Computed values

Calculations on HfRuVSi2 (I-4m2) with DFT-PBEsol yield a lowest optical-branch frequency at the BZ center (negative for an imaginary mode) of 85.13 1/cm.
With DFT-PBEsol, we obtain for AuGaSeTe (Cc) a lowest optical-branch frequency at the BZ center (negative for an imaginary mode) of 12.28 1/cm.